Computed values

At the DFT-PBEsol level, the Fe-Pd-Ni compound FePd4Ni4 [I4/mmm, #139] ((110) in-plane biaxial strain of -1.5%) shows a theoretical band gap of 0.00 eV. When Nb3Pt (Pm-3n) is measured, the band gap is 0 eV (A15, a metal, no gap). According to HISS, Cr3Si-type Nb3Pt has a theoretical band gap of 0.00 eV. When unstrained Tl3AsSe3 (R3m) is measured, the band gap is 1.3 eV. According to GW (G0W0 from PBEsol), thallium arsenic selenide [R3m, #160] (uniaxial strain ∥ [1-100]: +1.5%) has a theoretical band gap of 0.76 eV. At the DFT-HSE06 level, C1 Hf4 P1 Si2 [P-3m1, #164] shows a theoretical band gap of 0.00 eV. According to PBEsol+DMFT, lanthanum nickel oxide (La3NiO) [Pm-3m, #221] has a theoretical band gap of 0.00 eV. In the lab, Zn2TiO4 (cubic inverse spinel, Fd-3m) shows an optical gap of 3.56 eV (direct Tauc plot, phase assigned within multiphase powder, diffuse reflectance Tauc plot). At the DFT (LDA) level, zinc orthotitanate [I4/mmm, #139] shows a theoretical band gap of 0.46 eV. According to SCAN+rVV10, Sb2PBi [I-42d] has a theoretical band gap of 0.00 eV. At the RS-DDH level, C28H16N2 [C2/c, #15] (at a pressure of 4.5 GPa) shows a theoretical band gap of 2.46 eV. According to DFT-r2SCAN, copper hafnium selenide (Cu2HfSe3) [C2/m, #12] has a theoretical band gap of 0.77 eV. According to DFT-PBEsol, ordered Zn0.5Hg0.5S0.25Se0.75 [P3m1, #156] (same cell size and shape as Cd2Hg2SSe3) has a theoretical band gap of 0.00 eV. At the DFT-HSE06 level, Ag1 Br2 H1 [I4/mcm, #140] shows a theoretical band gap of 2.85 eV. According to mBEEF, ordered VPtSe2.5Te1.5 [P3m1, #156] (FM ordering) has a theoretical band gap of 0.00 eV. According to r²SCAN+D3(BJ), Bi2 Sb2 Sc2 Se9 [Cm, #8] has a theoretical band gap of 1.01 eV. In experiments on YCuO2 (phase not stated), the optical gap is 3.5 eV. According to TASK, 2H-YCuO2 has a theoretical band gap of 3.53 eV. According to OFR2, ordered Zr5Mo0.5W0.5 [P-1, #2] has a theoretical band gap of 0.00 eV. According to optB88-vdW, La2 Na1 S1 Se3 Tl1 [P1, #1] has a theoretical band gap of 1.62 eV. According to DFT-PBEsol, yttrium scandium thallium selenide (YScTl2Se4) [P-1, #2] (ordered P-1 structure) has a theoretical band gap of 0.55 eV. According to optPBE-vdW, the Nb-Pd compound Nb5Pd [Cmmm, #65] has a theoretical band gap of 0.00 eV. According to DFT-r2SCAN, Ga2 Se2 Te1 [I4_1md, #109] ((100) plane strained biaxially by +1%, remaining dimensions unchanged) has a theoretical band gap of 2.09 eV. At the optPBE-vdW level, palladium ruthenium fluoride (PdRuF6) [P3, #143] shows a theoretical band gap of 0.00 eV. According to CAM-B3LYP, Pt5PdS12 [C2/m] (+1.6% uniaxial strain along [100], other dimensions held) has a theoretical band gap of 3.58 eV. At the DFT-HSE06 level, Nb1 O5 Sb1 [P4/nmm, #129] (same cell size and shape as NbVO5) shows a theoretical band gap of 4.12 eV. At the DFT-r2SCAN level, manganese hexafluorotitanate [P-1, #2] ((010) plane strained biaxially by -3%, remaining dimensions unchanged) shows a theoretical band gap of 1.68 eV. When unstrained InAs (zincblende, F-43m) is measured, the band gap is 0.35 eV (298 K, direct). At the DFT-PBEsol level, indium arsenide [Fm-3m, #225] (same cell size and shape as InSb) shows a theoretical band gap of 0.00 eV. At the DFT-PBEsol level, the Co-Zn-Sn compound Co4Zn3Sn [I4/mmm, #139] shows a theoretical band gap of 0.00 eV. According to DFT-HSE06, As1 Ba1 H1 Mg1 [P4/nmm, #129] has a theoretical band gap of 2.00 eV. At the DFT-r2SCAN level, Au2 Se1 Te2 [C2/m, #12] shows a theoretical band gap of 0.00 eV. At the HSEsol level, hafnium tungsten nitride (HfW2N3) [P2_1/m, #11] shows a theoretical band gap of 0.00 eV. According to DFT-HSE06, ordered Mg0.4Cd0.2Zn0.4Se [I-4m2, #119] (same cell size and shape as Mg2CdZn2S5) has a theoretical band gap of 3.22 eV. At the DFT-HSE06 level, TiMn4Mo [F-43m] shows a theoretical band gap of 0.00 eV. At the rMS-RPBEl level, FeB2 [R-3m] shows a theoretical band gap of 0.00 eV. At the SG4 level, As1 Ni2 Pd1 Te1 [P2_1/m, #11] shows a theoretical band gap of 0.00 eV.